| compound | space group | system | functional | remark | result |
|---|---|---|---|---|---|
| a free-standing (111) film of 6 cation layers cut from polar orthorhombic (Pca21) ZrO2 | - | polar axis c, with 1 × (OH⁻ added on the positive face and H⁺ added on the negative face), doped with 1 Ge for Zr per 46 Å² cell, dopants in the outermost cation layer at the polarization's positive face | r2SCAN+rVV10 | not checked against measurements; sensitive to the arrangement of H | ΔE_vac(doped) − ΔE_vac(undoped) with ΔE_vac taken as positive minus negative polar face -0.29 eV |
| orthorhombic antipolar Hf0.5Zr0.5O2 (space group No. 61, Pbca) containing gadolinium on 12.5% of its cation sites and charge-balancing oxygen vacancies on 3.12% of its O sites | - | in-plane lattice fixed to the polar phase's (111) plane at -2% biaxial strain, most stable orientation of this phase, one Hf14Zr14Gd4O62 special quasirandom structure | r2SCAN+rVV10 | not checked against measurements | pseudocubic short-axis length 5.067 angstrom; intermediate pseudocubic lattice constant 5.110 angstrom; maximum pseudocubic lattice parameter 5.201 angstrom |
| amorphous In-Ga-Zn oxide (In:Ga:Zn = 5:1:3) | - | O atom (bonded to 2 In and 1 Zn; 3.06 Å from the defect) at an O vacancy with one H 2.5 Å away (charge -1; as H on metal; the missing O was bonded to 3 In and 1 Zn; the metals nearest to the vacant site are In at 1.6 Å, In at 1.8 Å, Zn at 2.7 Å, In at 2.7 Å and In at 3.3 Å) | r²SCAN | not checked against measurements; a learned potential made the glass; metals trap two of the electrons, and in HSE06 such forms are almost never as stable as charge +1; without the cell's charged background, about 0.2 eV higher per unit of positive charge; with the core hole its sign may differ | initial-state ΔBE(O 1s) vs. the O mean in the defect-free film -0.17 eV; initial-state O 1s core-level binding energy shift relative to the same atom in the defect-free structure 0.05 eV |
| a-In-Ga-O (cation ratio In:Ga = 1:1) | - | O atom (bonded to 2 In and 1 Ga; 3.33 Å from the defect) at an O vacancy holding one H (charge -1; as H on metal; the missing O was bonded to 1 In and 3 Ga; nearest metals In at 1.5 Å, Ga at 1.7 Å, Ga at 2.1 Å, Ga at 2.7 Å and Ga at 3.0 Å) | r²SCAN | not checked against measurements; a learned potential made the glass; metals trap two of the electrons, and in HSE06 such forms are almost never as stable as charge +1; includes a lasting rearrangement of the glass; without the cell's charged background, about 0.2 eV higher per unit of positive charge; with the core hole its sign may differ | initial-state ΔBE(O 1s) vs. the O mean in the defect-free film 0.07 eV; initial-state O 1s core-level binding energy shift relative to the same atom in the defect-free structure -0.07 eV |
| rocksalt PbSe | - | substitutional Si on the Se site (Si_Se), Δμi = 0 for all elements, relative to the elemental phases | r2SCAN+rVV10 with HSE06 band edges | not checked against measurements | defect formation energy E^f for a mid-gap Fermi level 3.17 eV; most stable charge state with the Fermi level at midgap -2 e |
| reaction of water with Ge(OH)3-OSiH3 (SiGe oxide cluster model) that breaks the Ge–O bond in aqueous solution | - | pure water, 6 explicit water molecules added, via the associative pathway | ωB97M-V/SMD//B3LYP-D4 | this method missed its lab check | free energy of the product complex with respect to the isolated reactants at 25 °C 20.5 kJ mol⁻¹ |
| bare α-quartz SiO2(0001), closed by siloxane bridges | - | reaction GaMe3 → GaMe2* + Me* (dissociative adsorption), 1.44 nm² cell | transition-state theory on HSE06-D3(BJ)//r2SCAN+rVV10 | r2SCAN+rVV10 missed its lab check on barriers; may be largely strain | log10 of the reaction rate per free site (s⁻¹) from the gas phase at 1 Torr and 100 °C -36.5; log10 of the reaction rate per free site (s⁻¹) from the gas phase at 1 Torr and 200 °C -29.1; log10 of the reaction rate per free site (s⁻¹) from the gas phase at 1 Torr and 300 °C -24.3; log10 of the reaction rate per free site (s⁻¹) from the gas phase at 1 Torr and 400 °C -20.8; log10(k/s⁻¹) from the adsorbed state at 100 °C -30.5; log10(k/s⁻¹) from the adsorbed state at 200 °C -21.8 |
| HfO2 | Pca21 | interstitial Al | r2SCAN with HSE06 band edges | a lower state may be missing; a charge may not be stable; the host's gap may be too narrow; the carriers probably lie mostly on the host's atoms | E(1-/2-) - E_VBM 5.37 eV; E_CBM - E(1-/2-) 0.71 eV; E(2-/3-) - E_VBM 5.43 eV; E_CBM - E(2-/3-) 0.65 eV |
| β-Si3N4 | - | Hf–Ge complex (Hf_Si–Ge_Si), most stable configuration of each charge state | DD-r2SCAN | not checked against measurements | relaxation volume for q = -2, EF at the VBM 16.2 Å^3; defect relaxation volume in charge state -2 at EF = E_CBM 11.7 Å^3; gradient of formation energy against tensile biaxial strain, (001) plane, charge -2, p-type limit (EF at VBM) -636 meV/%; strain derivative of the defect formation energy for uniaxial stress along [100] (tensile strain positive), charge state -2, EF at the VBM, minimum over defect orientations -280 meV/%; upper limit over orientations of the formation energy vs. tensile strain slope, uniaxial stress along [100], charge -2, Fermi energy at the valence band edge -90 meV/% |
| Pd1 Si1 | Pnma | unsupported (001) film with a thickness of 1.23 nm, made, atomic layers: 16, termination: Si on Pd (both surfaces), as-cut outer layer spacing: 0.73 Å | PBEsol on rescaled r2SCAN geometries | - | g(EF), electronic density of states per atom at the Fermi level 0.535 states/(eV atom) |
| reaction Ir(C2H4)2(acac)(g) + N2H4(g) → Ir(s) + 5/2 C2H4(g) + 2 HCN(g) + 2 CO(g) + 7/2 H2(g) | - | acac: acetylacetonate | ωB97M(2) with measured sublimation enthalpies | the same calculation in ωB97M-V missed its lab check | reaction enthalpy ΔH at T = 298 K 4.07 eV |
| interstitial Ir in amorphous MgAl2O4 | - | EF = (E_VBM + E_CBM)/2 | DD-PBE0 on r2SCAN geometries | not checked against measurements; a learned potential made the glass | stable charge state q 1 e |